When stannite copper cadmium germanium selenide in I-42m, No. 121 is calculated with DFT-r2SCAN, the vibrational Helmholtz energy A_vib at 50 K is 25 meV atom⁻¹, the vibrational Helmholtz energy A_vib at 100 K is 20 meV atom⁻¹, the vibrational Helmholtz energy A_vib at 200 K is -4 meV atom⁻¹, the vibrational Helmholtz energy A_vib at 298 K is -39 meV atom⁻¹, the vibrational Helmholtz energy A_vib at 600 K is -189 meV atom⁻¹ and the vibrational Helmholtz energy A_vib at 1000 K is -449 meV atom⁻¹.
When mückeite (BiCuNiS3) (at 600 K) is calculated with DFT-r2SCAN, the single-grain lattice thermal conductivity κl (a axis, 100 nm grain) is 0.79 W/(m·K), the lattice thermal conductivity κL of an individual 100 nm crystallite along the b axis is 1.1 W/(m·K) and the phonon thermal conductivity in the c direction inside one 100 nm grain is 0.70 W/(m·K).
When beta-silicon nitride in P6_3/m, No. 176 (at 600 K) is calculated with DFT-r2SCAN, the median group speed of heat-carrying modes in the direction of poorest heat conduction is 4.4 km s⁻¹ and the median relaxation time of heat-carrying phonons along the lowest-κ direction is 21 ps.
We ran r2SCAN+SOC on copper selenophosphate (Cu3PSe4) in I-42m, No. 121 (remark: The undoped crystal's own electrons and holes change the coefficient by 10 μV/K or more up to 10¹⁸ per cm³ at 300 K, up to 10¹⁹ at 600 K and up to 10²⁰ at 900 K, and the second set's often at heavier doping and lower temperature too. Those values, of which some even have their sign reversed, hang on the gap, and on giving electrons and holes the same relaxation time. r2SCAN usually makes a gap too narrow. HSE06 gives these bands a gap of 0.89 eV) and found that its intrinsic a-axis conductivity per unit relaxation time (σa/τ) at T = 300 K is 0.021 ×10¹⁸ per Ω m s, its intrinsic a-axis conductivity per unit relaxation time (σa/τ) at T = 600 K is 0.70 ×10¹⁸ per Ω m s, its intrinsic a-axis conductivity per unit relaxation time (σa/τ) at T = 900 K is 3.0 ×10¹⁸ per Ω m s, its intrinsic σ/τ along c at 300 K is 0.019 ×10¹⁸ per Ω m s, its intrinsic σ/τ along c at 600 K is 0.62 ×10¹⁸ per Ω m s and its intrinsic σ/τ along c at 900 K is 2.4 ×10¹⁸ per Ω m s.